CuNbO₃ [R3̄c] | WC | hole mass (harmonic mean over directions): 2.404 m_e | highest zone-centre vibration of the computed cell: 794.7 cm⁻¹
ordered Hf₀.₂₅Ti₀.₇₅O₂ [C2/m], uniaxial strain ∥ [010]: +3%, transverse dimensions constant | PBE | hole mass (harmonic mean over directions): 2.054 m_e
CSiO₄ [I4₁md], under uniaxial strain of +1.2% in the [110] direction | PBEsol | hole mass (harmonic mean over directions): 2.216 m_e | energy relative to the unstrained cell: 0.346 meV/atom | uniaxial stress, positive in tension: 1.167 GPa
hexagonal La₂O₃, (112̄0)-plane biaxial strain: -3% | PBEsol (remark: doubtful) | hole mass (harmonic mean over directions): 1.701 m_e
ordered Hf₀.₅Zr₀.₂₅Ti₀.₂₅O₂ [P2] | PBEsol (remark: doubtful) | hole mass (harmonic mean over directions): 2.808 m_e
ordered Zn₀.₅Cd₀.₅Ge₀.₅Si₀.₅O₃ [R3] | PBEsol (remark: doubtful) | hole mass (harmonic mean over directions): 2.202 m_e
ordered Ga₀.₂₅Al₀.₇₅N [P4̄3m], under +5.4% shear between [001] and [110] | LDA | hole mass (harmonic mean over directions): 0.706 m_e | energy relative to the unstrained cell: 17.00 meV/atom | shear stress: 9.676 GPa
Ga₃P₂As [P3m1] | PBEsol | hole mass (harmonic mean over directions): 0.162 m_e | shear modulus (Hill average): 49.79 GPa | Young's modulus (Hill average): 123.6 GPa | elastic constant C11: 154.6 GPa | elastic constant C12: 46.92 GPa
Re₂O₄Cl₅ [P1], (001)-plane biaxial strain: +0.75% | rev-vdW-DF2 (remark: doubtful: the cell isn't fully relaxed) | hole mass (harmonic mean over directions): 6.240 m_e | largest spin moment on one atom: 0.708 μB | energy relative to the unstrained cell: -0.026 meV/atom | mean in-plane stress, positive in tension: 0.135 GPa
ordered CdSn₀.₅Ge₀.₅O₃ [R3], (0001)-plane biaxial strain: +0.5% | PBE+D3+SOC | hole mass (harmonic mean over directions): 2.146 m_e
SrMgGe [F4̄3m] | PBEsol | hole mass (harmonic mean over directions): 1.824 m_e | shear modulus (Hill average): 19.84 GPa | Young's modulus (Hill average): 50.82 GPa | elastic constant C11: 85.97 GPa | elastic constant C12: 14.92 GPa
ordered Ga₀.₅Al₀.₅P₀.₂₅As₀.₇₅ [Cm], under uniaxial strain of +2% in the [100] direction | PBE+D4 | hole mass (harmonic mean over directions): 0.180 m_e
ordered HfSn₀.₅Ge₀.₅O₄ [Cm] | LDA (remark: doubtful) | hole mass (harmonic mean over directions): 4.827 m_e
GeSi₂N₄ [Cc], (001)-plane biaxial strain: -1.5% | GFN1-xTB (tight binding) (remark: doubtful) | hole mass (harmonic mean over directions): 2.634 m_e
HfGeSi₂O₈ [Pm] | PBEsol | hole mass (harmonic mean over directions): 1.617 m_e | shear modulus (Hill average): 147.7 GPa | Young's modulus (Hill average): 371.1 GPa
HfSiO₄ [Cmmm] | PBEsol | hole mass (harmonic mean over directions): 1.645 m_e
BaB₂C₆ [Amm2] | PBE | hole mass (harmonic mean over directions): 0.280 m_e
Hf5SiN8 [R-3m] | PBEsol (remark: doubtful) | hole mass (harmonic mean over directions): 0.606 m_e
Al4PAs3 [Pmm2] | TPSS (remark: doubtful) | hole mass (harmonic mean over directions): 0.307 m_e
Cu2TiWO6 [R3] | LDA+U (remark: doubtful) | hole mass (harmonic mean over directions): 3.810 m_e
Cu2GaAlO4 [P2/m] | PBEsol (remark: doubtful) | hole mass (harmonic mean over directions): 1.084 m_e
ScGa₂AlO₆ [R3] | r2SCAN+rVV10 | hole mass (harmonic mean over directions): 1.931 m_e
2H-MoTe₂, at 1.5 GPa | rev-vdW-DF2 | hole mass (harmonic mean over directions): 1.450 m_e
Sr₂HfSnO₆ [P4/mmm] | PBEsol (remark: doubtful) | hole mass (harmonic mean over directions): 1.322 m_e